DFT results

Task: estimate the Hartree-Fock result for Y5CsS8 (C2/m, #12) (-3.6% (001) biaxial strain).
Answer: calculated E_gap 9.2 eV

As measured, unstrained MoSe2 (2H, P63/mmc) has a band gap of 1.1 eV (indirect).
Task: estimate the r²SCAN+D3(BJ) result for MoSe2 (P21/m) (-3.6% biaxial strain in the (001) plane).
Answer: calculated E_gap 0.0 eV

Task: estimate the HSE06 hybrid DFT result for Fe2Ba2OSe2F2 (I4/mmm, #139) (remark: doubtful).
Answer: calculated E_gap 2.0 eV

Q: What does HSE06 hybrid DFT give for BaCu2Ga (R-3m)?
A: The calculated E_gap is 0.0 eV.

Task: estimate the HSE12s result for Mo6NbTa2 (C2/m, #12).
Answer: calculated E_gap 0.0 eV

Task: estimate the PBEsol+DMFT result for CrCdO6I (P-31m).
Answer: calculated E_gap 0.0 eV

Task: estimate the MS2 result for Na2TeF6 (P312, #149).
Answer: calculated E_gap 3.7 eV

Task: estimate the HSE06 hybrid DFT result for AgLaOSe (P4/nmm, #129).
Answer: calculated E_gap 2.3 eV

Q: What does HSE06 hybrid DFT give for RbCsTeSe (P3m1, #156)?
A: The calculated E_gap is 1.6 eV.

Q: What does HSE06 hybrid DFT give for MoSc2O6 (I-42m, #121)?
A: The calculated E_gap is 4.5 eV.

Task: estimate the DFT (PBEsol) result for AlCo4Mn2Ge (R-3m, #166).
Answer: calculated E_gap 0.0 eV

Q: What does BEEF-vdW give for MoTaSSe3 (P3m1, #156)?
A: The calculated E_gap is 0.0 eV.

Q: What does DSH give for C4H8N3O4As (P1, #1) (0.5 GPa)?
A: The calculated E_gap is 6.4 eV.

Task: estimate the HSE06 hybrid DFT result for Pb2Se3 (R-3c, #167) (-1% (0001) biaxial strain).
Answer: calculated E_gap 0.0 eV

Q: What does HSE06 hybrid DFT give for SnMnCu2 (Fm-3m, #225) (uudd state)?
A: The calculated E_gap is 0.0 eV.

Q: What does HSE06+D3(BJ) give for OF2 (Pnma) (at 2 GPa)?
A: The calculated E_gap is 5.1 eV.